First-principles data

When silver aluminum sulfide (AgAlS2) in #33 (-1.5% strain applied along the [001] axis) is calculated with optB88-vdW (remark: doubtful), the hole mass (harmonic mean over directions) is 1.432 m_e.
When Tl4F3Br in #47 is calculated with r2SCAN meta-GGA (remark: doubtful), the hole mass (harmonic mean over directions) is 0.406 m_e.
We ran r2SCAN+D3(BJ) on BaAs2Nb2O9 in #139 (remark: doubtful) and found that its hole mass (harmonic mean over directions) is 2.123 m_e.
When Rb2KNaCu2Sb2 in Pm (on the lattice of Rb2KNaCu2As2) is calculated with r2SCAN meta-GGA (remark: doubtful), the hole mass (harmonic mean over directions) is 1.583 m_e.
When calcium magnesium copper arsenide (Ca3Mg2Cu2As4) in #164 is calculated with TASK, the hole mass (harmonic mean over directions) is 0.195 m_e.
When lithium gallium hydride (Li3GaH6) in #12 is calculated with r2SCAN meta-GGA, the hole mass (harmonic mean over directions) is 0.450 m_e.
When Na4GaCl5 in C2/m (-2% biaxial strain in the (001) plane) is calculated with GGA-PBEsol, the hole mass (harmonic mean over directions) is 1.978 m_e, the energy relative to the unstrained cell is 3.308 meV/atom and the mean in-plane stress, positive in tension is -1.006 GPa.
When HfPbSiO5 in #15 (biaxially strained by -0.75% in the (100) plane) is calculated with GGA-PBEsol, the hole mass (harmonic mean over directions) is 1.108 m_e, the energy relative to the unstrained cell is 1.710 meV/atom and the mean in-plane stress, positive in tension is -2.400 GPa.
We ran rVV10 on rock salt AlN (+0.75% strain applied along the [001] axis) and found that its hole mass (harmonic mean over directions) is 0.669 m_e, its energy relative to the unstrained cell is 0.417 meV/atom and its uniaxial stress, positive in tension is 2.124 GPa.
When indium aluminum gallium antimonide (InAl2Ga2Sb5) in #9 is calculated with GGA-PBEsol, the hole mass (harmonic mean over directions) is 0.079 m_e and the energy relative to the Imm2 order is -0.656 meV/atom.
We ran rVV10 on C11H15CuCl2N2O2 in P1 (remark: doubtful: the cell isn't fully relaxed) and found that its hole mass (harmonic mean over directions) is 3.323 m_e.
When La2CF2 in R-3m is calculated with r2SCAN+D3(BJ) (remark: doubtful: two programs disagree under rev-vdW-DF2), the hole mass (harmonic mean over directions) is 2.008 m_e.
When C22F14 in P21/c (-2% biaxial strain in the (010) plane) is calculated with DFT-LDA (remark: doubtful), the hole mass (harmonic mean over directions) is 3.583 m_e.
We ran DFT-LDA on K2PdTe2 in Cmc21 and found that its hole mass (harmonic mean over directions) is 1.500 m_e.
When ZnMg5SSe5 in #146 is calculated with GGA-PBEsol, the hole mass (harmonic mean over directions) is 0.560 m_e.
We ran TASK on Li2InNaRb4Te4 in #121 and found that its hole mass (harmonic mean over directions) is 0.801 m_e.
When lead indium niobium oxide (Pb2InNbO6) in #225 is calculated with DFT-LDA (remark: doubtful), the hole mass (harmonic mean over directions) is 1.590 m_e.
When C5FeO5 in #15 (biaxially strained by -1.2% in the (100) plane) is calculated with r2SCAN+D3(BJ) (remark: doubtful), the hole mass (harmonic mean over directions) is 6.272 m_e.
We ran r2SCAN meta-GGA on ScGeNO2 in #74 (at the lattice parameters of ScTiNO2) and found that its hole mass (harmonic mean over directions) is 0.693 m_e and its median energy of the optical transitions is 6.025 eV.
We ran HSE06+D3 on CO14 in #166 (remark: doubtful) and found that its hole mass (harmonic mean over directions) is 8.027 m_e.
We ran vdW-DF-C09 on LaSeCl in #59 (at the lattice parameters of YSeCl) (remark: doubtful) and found that its hole mass (harmonic mean over directions) is 0.576 m_e.
We ran optB86b-vdW on HfSHCl in #160 and found that its hole mass (harmonic mean over directions) is 0.829 m_e.
When magnesium cadmium zinc sulfide (MgCd2Zn3S6) in #156 is calculated with GLLB-SC, the hole mass (harmonic mean over directions) is 0.658 m_e.
We ran AM05 on HgMg2Te3 in Imm2 and found that its hole mass (harmonic mean over directions) is 0.289 m_e, its shear modulus (Hill average) is 12.67 GPa, its Young's modulus (Hill average) is 34.13 GPa, its Poisson's ratio (Hill average) is 0.346 and its longitudinal speed of sound in a polycrystal is 3.284 km/s.